Computed values

Calculations on LiAlC (No. 216) with r2SCAN yield an average volume per atom of 9.8 Å^3/atom.
Calculations on inverse spinel magnesium thioindate (No. 74) (gap: G0W0, wavelength: 450, thickness: 500) with r2SCAN with independent particles and G0W0's gap, at long wavelengths yield a n(0) (IPA) of 2.39 and an independent-particle birefringence Δn in the long-wavelength limit of 0.028.
Calculations on Ca2Pd2Zn (No. 71) with PBE yield a total magnetic moment per atom of 0.00 μB per atom.
With PBEsol, we obtain for ZrFe4As2 (No. 136) an average volume per atom of 12.9 Å^3/atom.
With DD-r2SCANH, we obtain for K2MgF4 (No. 139) a calculated band gap Eg of 12.88 eV.
Calculations on Fe3VO6 (R3) with r2SCAN yield a total magnetic moment per atom of 0.30 μB per atom.
Calculations on Ca5Sn3 (No. 140) with r2SCAN yield an E_f of -0.76 eV per atom.
Calculations on MgCoZn (No. 74) with r2SCAN yield an average volume per atom of 14.4 Å^3/atom.
With r2SCAN, we obtain for Tc3Rh (No. 194) an E_f of -0.18 eV per atom.
Calculations on beryllium difluoride (No. 190) with r2SCAN+rVV10 yield a volumetric mass density of 2.37 g cm⁻³ and a cohesive energy (E_coh) of 5.39 eV per atom. In experiments on BeF2 (amorphous, glass), the density is 1.982 g/cm³. In experiments on BeF2 (phase not stated), the cohesive energy is 359.4 kcal/mol (experimental atomization energy per formula unit).
Calculations on Co2Fe3Cl14 (P1) with r2SCAN+rVV10 yield a volumetric mass density of 3.04 g cm⁻³, a formation energy with respect to competing phases of 40 meV per atom and a cohesive energy (E_coh) of 3.33 eV per atom.
Calculations on RaMnAs2 (No. 25) with r2SCAN yield a max. atomic moment of 3.99 Bohr magnetons, a saturation magnetic polarisation Js of 0.00 T, an abs((N_↑ − N_↓)/(N_↑ + N_↓)) at EF of 0.0 % and a ferromagnetic stabilization energy relative to the lowest competing magnetic order of -423 meV per magnetic atom.
With r2SCAN, we obtain for Al2W2O9 (No. 87) a volumetric mass density of 3.55 g cm⁻³, a formation energy with respect to competing phases of 127 meV per atom and a cohesive energy (E_coh) of 6.31 eV per atom.
Calculations on BaFe2O4 (C2/c) with r2SCAN yield a volumetric mass density of 4.76 g cm⁻³ and a cohesive energy (E_coh) of 5.34 eV per atom. As measured, BaFe2O4 (hexagonal, P63/mmc) has a density of 4.78 g/cm³ (298 K, X-ray).
Calculations on NH2Se2Br2 (No. 2) with r2SCAN+D4 yield an average volume per atom of 22.1 Å^3/atom.
Calculations on ScAlN2 (R-3m) with HSE06 yield a calculated band gap Eg of 1.91 eV.
With r2SCAN, we obtain for LaNi2Be3 (No. 191) an E_f of -0.15 eV per atom.
Calculations on potassium iron disulfide (No. 15) with r2SCAN+rVV10 yield a volumetric mass density of 2.74 g cm⁻³, a formation energy with respect to competing phases of -45 meV per atom and a cohesive energy (E_coh) of 4.03 eV per atom. When it is measured, the density is 2.563 g/cm³.
Calculations on KNi3P2 (No. 194) with r2SCAN yield a calculated band gap Eg of 0.00 eV.
Calculations on rutile CrO2 (P42/mnm) with HSE06 yield a volumetric mass density of 5.00 g cm⁻³. In the lab, CrO2 (P42/mnm) shows a density of 4.9 g/cm³.
Calculations on Sr2FeO3Br (No. 129) with r2SCAN+U yield a max. atomic moment of 3.77 Bohr magnetons, a saturation magnetic polarisation Js of 0.00 T and a ferromagnetic stabilization energy relative to the lowest competing magnetic order of -183 meV per magnetic atom.
Calculations on CoSb2O4 (No. 135) with r2SCAN+U yield a calculated min. direct gap of 2.43 eV.
With r2SCAN, we obtain for Na3MgNi4O8 (No. 12) (remark: the magnetic order is undecided) a total magnetic moment per atom of 0.31 μB per atom.
Calculations on Mg5S4Br2 (No. 156) (non-spin-polarized) with r2SCAN+rVV10 yield a calculated min. direct gap of 1.98 eV.